First-principles data

Within r²SCAN, against HSE06's band edges, interstitial Zn in Cu2MgSiS4 (space group Pmn21) is found to have a donor CTL below the CB minimum of 1.37 eV and a trap depth of the deepest defect level, relative to the nearest band edge of 1.37 eV. Ga on Ru's site in Ru2SeS3 (space group P21) was studied in a hydrogen-like model (on r²SCAN's band mass) (remark: a hydrogen-like estimate), where its donor CTL below the CB minimum equals 0.01 eV and its trap depth of the deepest defect level, relative to the nearest band edge equals 0.01 eV. Within a hydrogen-like model (on r²SCAN+rVV10's band mass), interstitial Al in Bi2GeS4 (space group R-3m) (remark: a hydrogen-like estimate) is found to have a donor CTL below the CB minimum of 0.00 eV and a trap depth of the deepest defect level, relative to the nearest band edge of 0.01 eV. A substitutional Tl impurity at the Cd site in MgCdSi2As4 (space group I-4) was studied in r²SCAN, against HSE06's band edges, where its donor CTL below the CB minimum equals 0.43 eV and its trap depth of the deepest defect level, relative to the nearest band edge equals 0.43 eV. Within r²SCAN, against HSE06's band edges, a substitutional Ga impurity at the P site in beta-CdP2 (space group P43212) is found to have a donor CTL below the CB minimum of 1.68 eV, an energy of the defect's acceptor level (E_VBM = 0) of 1.21 eV and a trap depth of the deepest defect level, relative to the nearest band edge of 0.93 eV. Within r²SCAN, against HSE06's band edges, an interstitial S atom in Hf2ON2 (space group P1) is found to have a donor CTL below the CB minimum of 1.82 eV, an energy of the defect's acceptor level (E_VBM = 0) of 1.80 eV and a trap depth of the deepest defect level, relative to the nearest band edge of 1.28 eV. Within r²SCAN+rVV10, against HSE06's band edges, the Cd self-interstitial in Cu2CdGeTe2Se2 (space group C2) is found to have a donor CTL below the CB minimum of 0.18 eV and a trap depth of the deepest defect level, relative to the nearest band edge of 0.24 eV. An interstitial Li atom in protoenstatite (MgSiO3) was studied in a hydrogen-like model (on r²SCAN's band mass) (remark: a hydrogen-like estimate), where its donor CTL below the CB minimum equals 0.14 eV and its trap depth of the deepest defect level, relative to the nearest band edge equals 0.14 eV. Within r²SCAN+rVV10, against HSE06's band edges, Li on Pb's site in beta-PbO (space group Pbcm) is found to have a donor CTL below the CB minimum of 2.57 eV, an energy of the defect's acceptor level (E_VBM = 0) of 0.46 eV, a trap depth of the deepest defect level, relative to the nearest band edge of 0.46 eV, a defect-related photoluminescence (PL) peak energy of 1.80 eV and a defect capture barrier E_b (classical) of 1.17 eV. An interstitial Fe atom in Ba2Y2O5 (space group C2/m) was studied in r²SCAN, against HSE06's band edges, where its donor CTL below the CB minimum equals 0.64 eV and its trap depth of the deepest defect level, relative to the nearest band edge equals 1.73 eV. An interstitial Li atom in beta-Ga2O3 was studied in a hydrogen-like model (on r²SCAN's band mass) (remark: a hydrogen-like estimate), where its donor CTL below the CB minimum equals 0.03 eV and its trap depth of the deepest defect level, relative to the nearest band edge equals 0.03 eV. An interstitial N atom in BaSn2S3 (space group P21/m) was studied in r²SCAN+rVV10, against HSE06's band edges, where its donor CTL below the CB minimum equals 1.48 eV, its energy of the defect's acceptor level (E_VBM = 0) equals 0.37 eV and its trap depth of the deepest defect level, relative to the nearest band edge equals 0.37 eV.